Computed values

formula  symmetry  lab value  functional  result
chalcopyrite InGaP2  I-42d  InGaP2 (phase not stated): band gap = 1.83 eV (p-type)  GW (G0W0 from r²SCAN)  calculated E_g 2.01 eV
BaUNi2As2  P-3m1  -  r²SCAN  DOS at E_F with SOC 0.58 per eV per atom